First-principles data

* CrMnLiF6 in R3: r²SCAN density 3.42 g/cm³, energy above competing phases 61 meV/atom, cohesive energy 4.53 eV/atom; vs experiment: CrMnLiF6 (trigonal, P321): density = 3.698 g/cm³ (X-ray density)
* Yb2Al3Sn3 in Cmmm: r²SCAN density 7.42 g/cm³, energy above competing phases 44 meV/atom, cohesive energy 3.43 eV/atom, states at Fermi level 0.53 per eV per atom
* Mo2N in I41/amd: r²SCAN density 9.54 g/cm³, cohesive energy 5.67 eV/atom, states at Fermi level 0.67 per eV per atom; vs experiment: density = 9.3 g/cm³ (β, tetragonal)
* Al2BeSeS3 in Imm2: GGA-PBE density 3.24 g/cm³, cohesive energy 4.17 eV/atom